Calculations on Sc2Ti2N3 (C2/m) with DFT-r2SCAN yield a volume of 12.0 Å³ per atom. Calculations on LaGe5 (Immm) with DFT-r2SCAN yield a volume of 21.2 Å³ per atom.